## SnGa₂MgN₄ (space group Pc)
r²SCAN results
heat of formation: -0.56 eV per atom

## NiTc₃ (space group Pm3̄m)
r²SCAN results
heat of formation: -0.01 eV per atom

## MoWNb₃ (space group I4mm)
r²SCAN+rVV10 results
heat of formation: -0.07 eV per atom

## Al₂Co₃B₂ (space group Cmmm), spin-restricted
r²SCAN+rVV10 results
heat of formation: -0.32 eV per atom

## SrMgAsF (space group P4/nmm)
r²SCAN results
heat of formation: -2.30 eV per atom

## Rh3B (space group Cmcm)
r²SCAN results
heat of formation: -0.22 eV per atom

## HfY₃O₆ (space group P2₁/m)
GGA-PBEsol results
heat of formation: -3.39 eV per atom

## InPu₂ (space group P6₃/mmc)
r²SCAN results
heat of formation: -0.33 eV per atom

## GaMg₂CuS₄ (space group I4̄2m)
HSE results
heat of formation: -1.14 eV per atom

## Al₃YSrO₇ (space group Cmm2)
r²SCAN results
heat of formation: -3.44 eV per atom

## tetragonal Cr₂B
GGA-PBEsol results
heat of formation: -0.42 eV per atom

## Al₂Ni₈Sc₂H (space group C2), spin-restricted
r²SCAN results
heat of formation: -0.45 eV per atom

## Ga₃RuHo (space group Pm3̄m)
GGA-PBEsol results
heat of formation: -0.61 eV per atom

## URb₂S₄ (space group I4/mmm)
r²SCAN+rVV10 results
heat of formation: -1.48 eV per atom

## La₃Ca₃Ge₄ (space group Amm2)
r²SCAN results
heat of formation: -0.84 eV per atom

## Zr23RuN12 (space group Pmm2)
r²SCAN results
heat of formation: -1.32 eV per atom

## SmSb3Se6 (space group P21/m)
r²SCAN+rVV10 results
heat of formation: -0.73 eV per atom

## Zn₁₅Rh₂La₂ (space group C2/m)
r²SCAN results
heat of formation: -0.37 eV per atom

## Ga₃CuAs₂Se₂ (space group P4̄m2)
r²SCAN results
heat of formation: -0.51 eV per atom

## Bi₂InK₂ (space group C2/m)
r²SCAN+rVV10 results
heat of formation: -0.42 eV per atom

## FeAg₂₄P₇Te₃₂ (space group P1)
r²SCAN+rVV10 results
heat of formation: 0.03 eV per atom

## PrCs₂F₅ (space group Pnma)
r²SCAN+rVV10 results
heat of formation: -3.71 eV per atom

## Zr3Al4C6 (space group R-3m)
r²SCAN results
heat of formation: -0.58 eV per atom

## Tl2CdTe2 (space group P21/c)
r²SCAN results
heat of formation: -0.42 eV per atom